monoclinic Ca2Pt2Ga3Sn (Cm, no. 8) by DFT-r2SCAN (remark: metallic, and in good metals electrons carry most of the heat) => bulk modulus divided by modulus of rigidity 1.88, longitudinal wave velocity 3.93 km s⁻¹, speed of sound (transverse waves) 2.19 km s⁻¹, mean sound velocity vm 2.44 km s⁻¹, Debye temperature (ΘD) 268 K, minimum lattice thermal conductivity 0.63 W/(m·K)
monoclinic Ca8Mg2Ag (C2/m, no. 12) by DFT-r2SCAN (remark: metallic, and in good metals electrons carry most of the heat) => bulk modulus divided by modulus of rigidity 2.52, longitudinal wave velocity 4.08 km s⁻¹, speed of sound (transverse waves) 2.08 km s⁻¹, mean sound velocity vm 2.33 km s⁻¹, Debye temperature (ΘD) 211 K, minimum lattice thermal conductivity 0.42 W/(m·K)
monoclinic Ti4Co2Ni3 (C2/m, no. 12) by DFT-r2SCAN (remark: metallic, and in good metals electrons carry most of the heat) => bulk modulus divided by modulus of rigidity 2.99, longitudinal wave velocity 5.79 km s⁻¹, speed of sound (transverse waves) 2.79 km s⁻¹, mean sound velocity vm 3.13 km s⁻¹, Debye temperature (ΘD) 397 K, minimum lattice thermal conductivity 1.1 W/(m·K)
hexagonal GdMgGa (P-62m, no. 189) by DFT-r2SCAN (remark: metallic, and in good metals electrons carry most of the heat) => bulk modulus divided by modulus of rigidity 1.27, longitudinal wave velocity 4.58 km s⁻¹, speed of sound (transverse waves) 2.84 km s⁻¹, mean sound velocity vm 3.13 km s⁻¹, Debye temperature (ΘD) 328 K, minimum lattice thermal conductivity 0.71 W/(m·K)